First-principles data

Q: What does r2SCAN+U give for Ba<sub>2</sub>Mn(AsO<sub>4</sub>)<sub>2</sub> in P2<sub>1</sub>/c, No. 14?
A: The heat of formation is -2.35 eV atom⁻¹.

Task: estimate the DFT-r2SCAN result for ScRhPdGa intermetallic in I-4m2, No. 119.
Answer: ε″ (interband, 0.5 eV) 26, ε″ (interband, 0.75 eV) 21, ε″ (interband, 1 eV) 20, ε″ (interband, 1.25 eV) 24, ε″ (interband, 1.5 eV) 21 and ε″ (interband, 2 eV) 17

Q: What does DFT-r2SCAN give for La<sub>3</sub>Cu<sub>4</sub>Zn<sub>4</sub> intermetallic in Immm, No. 71?
A: The closest Cu–Zn contact distance is 2.47 Å and the closest La–Cu contact distance is 3.14 Å.

Task: estimate the DFT-r2SCAN result for LaYRh intermetallic in P2<sub>1</sub>/c, No. 14.
Answer: elastic modulus c<sub>44</sub> 14.0 GPa, elastic modulus c<sub>55</sub> 20.3 GPa, elastic modulus c<sub>66</sub> 14.5 GPa, elastic modulus c<sub>15</sub> 0.7 GPa, elastic modulus c<sub>25</sub> 0.0 GPa and elastic modulus c<sub>35</sub> 0.0 GPa

Task: estimate the DFT-r2SCAN result for bismuth molybdenum oxide (Bi<sub>2</sub>MoO<sub>6</sub>) in I-42m, No. 121.
Answer: basal-plane hole effective mass 3.9 mₑ and c-axis hole effective mass 41 mₑ

Task: estimate the DFT-r2SCAN result for Ba<sub>2</sub>Mg<sub>3</sub>Au<sub>2</sub> intermetallic in C2/m, No. 12.
Answer: D(E<sub>F</sub>) with spin-orbit interaction 0.63 per eV per atom

Q: What does DFT-r2SCAN give for Y<sub>3</sub>PdCu<sub>2</sub> intermetallic in Cmmm, No. 65?
A: The abs(C<sub>Q</sub>) for Cu is 2.80 MHz and the position of the highest-frequency peak in the copper NQR spectrum is 1.46 MHz.

Q: What does DFT-r2SCAN give for RuIn<sub>2</sub> intermetallic in P4/mmm, No. 123?
A: The bare intraband plasma frequency ħω_p is 5.83 eV, the minimum principal-axis bare plasma energy ħω_p,min is 5.03 eV, the first (lowest) plasmon energy is 12.47 eV, the solar absorptance α<sub>s</sub> (opaque) is 48 %, the visible transmittance T<sub>vis</sub> at a film thickness of 10 nm is 55 % and the energy width ΔE of the hyperbolic window is 0.00 eV.

Task: estimate the DFT-r2SCAN result for Sc6Ga2Sn in Immm.
Answer: (ρλ)_max (worst transport axis) 40.4 ×10⁻¹⁶ Ω m² and spin polarisation of the current 5 %

Q: What does DFT-r2SCAN give for ε-HfH2 in I4/mmm?
A: The average QTAIM charge of Hf is 1.60 e and the average QTAIM charge of H is -0.80 e.

Task: estimate the DFT-r2SCAN result for barium palladium oxide (Ba<sub>6</sub>Pd<sub>5</sub>O<sub>15</sub>) in C2, No. 5.
Answer: CBM effective mass 4.20 mₑ

Q: What does r2SCAN+rVV10 shifted to the HSE06 gap give for rubidium copper scandium chloride (Rb<sub>2</sub>CuScCl<sub>6</sub>) in Fm-3m, No. 225?
A: The zero-frequency electronic refractive index is 1.83, the ε<sub>inf</sub> is 3.36, the refractive index at a wavelength of 589 nm is 1.88, the reciprocal dispersive power is 23, the direct absorption onset at α = 1 μm⁻¹ is 3.76 eV and the computed absorption edge offset above E<sub>g</sub> is 0.05 eV.

Q: What does DFT-r2SCAN give for BaCaGa in C2/m?
A: The ε″ (interband, 3 eV) is 6.4 and the ε″ (interband, 5 eV) is 3.3.

Task: estimate the DFT-r2SCAN result for SrAgIn<sub>5</sub> intermetallic in P4/mmm, No. 123.
Answer: density of electronic states at ε<sub>F</sub> 0.45 per eV per atom

Q: What does r2SCAN+U give for barium vanadium oxide (BaV<sub>2</sub>O<sub>5</sub>) in Pmmn, No. 59?
A: The average QTAIM charge of Ba is 1.65 e, the average QTAIM charge of V is 2.12 e and the average QTAIM charge of O is -1.18 e.

Task: estimate the DFT-r2SCAN result for α-Cu(IO<sub>3</sub>)<sub>2</sub>.
Answer: conduction-band effective mass along b 5.3 mₑ and conduction-band effective mass along a 9.6 mₑ

Task: estimate the DFT-r2SCAN result for double perovskite Ca<sub>2</sub>InSbO<sub>6</sub>.
Answer: mean Bader atomic volume of calcium 11.6 Å3, mean Bader atomic volume of indium 11.3 Å3, mean Bader atomic volume of antimony 8.8 Å3 and mean Bader atomic volume of oxygen 13.6 Å3

Task: estimate the DFT-r2SCAN result for U<sub>2</sub>Ir<sub>2</sub>In intermetallic in P4/mbm, No. 127.
Answer: mean Bader atomic volume of uranium 19.6 Å3, mean Bader atomic volume of iridium 22.5 Å3 and mean Bader atomic volume of indium 21.7 Å3

Task: estimate the r2SCAN shifted to the HSE06 gap result for monoclinic lithium terbium tetraphosphate (LiTbP₄O₁₂) in C2/c, monoclinic.
Answer: RI at 589 nm (along b) 1.61, refractive index at 589 nm normal to the bc plane 1.61 and real part of the refractive index for E ∥ c at 589 nm 1.64

Task: estimate the DFT-r2SCAN result for Y2Pd4Ga5 in Fmmm.
Answer: heat of formation -0.79 eV atom⁻¹

Task: estimate the DFT-r2SCAN result for Sc<sub>4</sub>NiRh<sub>2</sub>Pd intermetallic in R-3m, No. 166.
Answer: zz component of the Ni electric-field-gradient tensor in its principal axis system 0.62 ×10²¹ V/m², asymmetry parameter of the electric field gradient at Ni 0.00, abs(C<sub>Q</sub>) for Ni 2.42 MHz, position of the highest-frequency peak in the nickel NQR spectrum 1.21 MHz, zz component of the Rh electric-field-gradient tensor in its principal axis system -0.06 ×10²¹ V/m² and asymmetry parameter of the electric field gradient at Rh 0.00

Task: estimate the r2SCAN+rVV10 result for cesium copper magnesium bromide (Cs<sub>2</sub>Cu<sub>2</sub>MgBr<sub>6</sub>) in C2/m, No. 12.
Answer: computed minimum vertical gap between the valence and conduction bands 1.63 eV

Task: estimate the DFT-r2SCAN result for ordered Ba<sub>0.5</sub>Ca<sub>0.5</sub>Au in P6<sub>3</sub>/mmc, No. 194.
Answer: energy width ΔE of the hyperbolic window 0.00 eV and average interband ε₂ between 800 and 2500 nm 27

Q: What does r2SCAN+rVV10 shifted to the HSE06 gap give for francium gadolinium zinc sulfide (FrGdZnS<sub>3</sub>) in Cmcm, No. 63?
A: The direct absorption onset at α = 1 μm⁻¹ is 3.76 eV, the computed absorption edge offset above E<sub>g</sub> is 0.13 eV, the direct absorption onset at α = 10 μm⁻¹ is 4.01 eV, the direct absorption coefficient at 589 nm is 0.00 per μm and the η<sub>max</sub> of an ideal 0.5 μm thick solar cell (direct transitions only) is 0.4 %.